DFT results

When ordered Rb0.5K0.5Cl [R-3m] is calculated with r²SCAN + SOC, the r2SCAN gap with the coupling is 5.72 eV.
We ran r²SCAN on cubic barium difluoride and found that its bulk modulus is 61 GPa. In experiments on BaF2 (Fm-3m), the bulk modulus is 57 GPa.
When C6H16Ag2Br4N2 [P2_1/c] is calculated with r²SCAN+rVV10, the elastic constant (C46) is -0.6 GPa.
When RaMnSbF [P4/nmm] is calculated with r²SCAN+rVV10, the energy above hull is 0.0 meV/atom, the cohesive energy is 4.24 eV/atom, the density is 6.83 g/cm³ and the formation energy with spin-orbit coupling is -2.031 eV/atom.